Simulation summary

Task: estimate the RPBE result for CdPbSeTe in R3m (-0.5% biaxial strain in the (0001) plane).
Answer: volume 30.2 Å³ per atom

Q: What does PET-OMat-S (machine-learned potential) give for Hg5S4Se in Cm (remark: without LO-TO splitting)?
A: The highest Γ-point phonon frequency is 260 cm^-1.

Task: estimate the HSE06@PBE result for LiInO2 in R-3m (+1.5% uniaxial strain along [0001], other dimensions held).
Answer: theoretical smallest valence-to-conduction band gap at the same k-point 3.926 eV

Task: estimate the SevenNet-l3i5 (machine-learned potential) result for hexagonal-diamond Ge in P6₃/mmc (+3.6% biaxial strain in the (0001) plane).
Answer: lowest Γ-point phonon frequency excluding acoustic modes (imaginary reported as negative) 67.02 cm^-1